First-principles data

Calculations on Sc2TiO (P6_3/mmc, hexagonal) (at the lattice parameters of Sc2ZrO) with MS2 yield an electronic density of states near the Fermi level (within about 0.2 eV) of 0.911 states/eV per atom.
With HSE, we obtain for Hf3Ge2 (P4/mbm, tetragonal) (at 2.5 GPa) an electronic density of states near the Fermi level (within about 0.2 eV) of 0.481 states/eV per atom.
Calculations on L10 VRh (at 6 GPa) with HSE yield an electronic density of states near the Fermi level (within about 0.2 eV) of 0.755 states/eV per atom and a ⟨vF⟩ of 6.126 10⁵ m/s.
Calculations on Mg3RuPd2Sn3 (P-62m, hexagonal) with HSE12s (remark: doubtful) yield an electronic density of states near the Fermi level (within about 0.2 eV) of 0.397 states/eV per atom.
With GGA-PBEsol, we obtain for PbHg2SnS4 (Pmmm, orthorhombic) an electronic density of states near the Fermi level (within about 0.2 eV) of 0.213 states/eV per atom.
Calculations on RhCu7 (P-6m2, hexagonal) (at 5 GPa) with LDA yield an electronic density of states near the Fermi level (within about 0.2 eV) of 0.394 states/eV per atom.
Calculations on Hf4InC2Sb (P-6m2, hexagonal) (at 7.5 GPa) with HSE (remark: doubtful: the average over energy may be far from the value at the Fermi level itself, and can even change the other way) yield an electronic density of states near the Fermi level (within about 0.2 eV) of 0.245 states/eV per atom.
Calculations on Sc2Ge3 (Immm, orthorhombic) with GGA-PBEsol yield an electronic density of states near the Fermi level (within about 0.2 eV) of 0.434 states/eV per atom.
Calculations on Fe3Co4Pd (Pm) (+1.5% biaxial strain in the (001) plane, other dimensions held) with GGA-PBEsol yield an electronic density of states near the Fermi level (within about 0.2 eV) of 0.888 states/eV per atom, a spin polarization P close to the Fermi level of -67.33 %, a maximum atom-resolved spin moment of 2.698 μB and an avg. in-plane stress (+ = tension) of 6.180 GPa.
With MVS, we obtain for InPd6Te (P4/mmm, tetragonal) (under uniaxial strain of +1% in the [110] direction) an electronic density of states near the Fermi level (within about 0.2 eV) of 0.431 states/eV per atom.
With BLYP, we obtain for Ba2CoZnSe6 (Fm-3m, cubic) (remark: doubtful) an electronic density of states near the Fermi level (within about 0.2 eV) of 1.172 states/eV per atom.
With AM05, we obtain for Zr4Pd3Au (Pm, monoclinic) an electronic density of states near the Fermi level (within about 0.2 eV) of 1.024 states/eV per atom.